We ran HSE06 hybrid DFT on normal spinel magnesium indium sulfide and found that its computed least direct gap is 2.75 eV and its computed band gap with spin-orbit coupling is 2.73 eV. When AcAlO3 [Pm-3m, No. 221] is calculated with r2SCAN meta-GGA, the mean linear thermal expansion at 300 K in the full quasi-harmonic approximation by r2SCAN is 9.6 10⁻⁶/K and the share of the positive part of the expansion at 300 K that modes with a negative Grüneisen parameter cancel, by r2SCAN is 0.00 %. We ran r2SCAN meta-GGA on Sc10In3Te3 [P-62m] and found that its computed band gap is 0.00 eV. We ran HSE06 hybrid DFT on InCrF6 [R-3, No. 148] (remark: without scattering by spins) and found that its lattice thermal conductivity along a at 300 K by the Boltzmann equation in HSE06 is 3.76 W/(m K), its lattice thermal conductivity along b at 300 K by the Boltzmann equation in HSE06 is 3.76 W/(m K), its lattice thermal conductivity along c at 300 K by the Boltzmann equation in HSE06 is 5.42 W/(m K), its mean lattice thermal conductivity with one isotope of each element at 300 K by the Boltzmann equation in HSE06 is 4.31 W/(m K) and its lattice thermal conductivity in its best direction at 300 K by the Boltzmann equation in HSE06 is 5.42 W/(m K). When B3 magnesium telluride is calculated with r2SCAN+rVV10, Reuss's bound at 300 K, the Reuss bulk modulus at 300 K by r2SCAN with dispersion forces is 37.8 GPa. When Zr4GeTe5 [C2/m, No. 12] is calculated with the bands' velocities (r2SCAN, with PBEsol's spin-orbit correction), the plasma energy in r2SCAN, with any correction for spin-orbit coupling is 2.59 eV. When Na2NpSe3 [C2/m, No. 12] is calculated with r2SCAN+rVV10, the density is 5.61 g/cm³, the energy above competing phases is -70 meV/atom and the cohesive energy is 4.11 eV/atom. We ran r2SCAN+rVV10 on La3Ti4O12 [Amm2, No. 38] and found that its formation energy is -3.62 eV per atom. When Zn2SnGeAs4 [I-4, No. 82] is calculated with strained cells' stresses (r2SCAN), the longitudinal modulus, as AMSET was given it is 118 GPa. We ran HSE06 hybrid DFT on Na4MgIn(PO4)3 [R3c, No. 161] and found that its magnetic moment is 0.00 μB per atom. We ran r2SCAN meta-GGA on strontium zinc oxide (SrZnO2) [Pnma, No. 62] and found that its electronic permittivity is 3.88, its lowest optical vibration at Γ is 43 cm⁻¹ and its highest vibration at Γ, with the longitudinal shift is 648 cm⁻¹. We ran r2SCAN meta-GGA on Ti4TaC4(31-2) surface [C2/m, No. 12] and found that its surface energy is 2.00 J/m².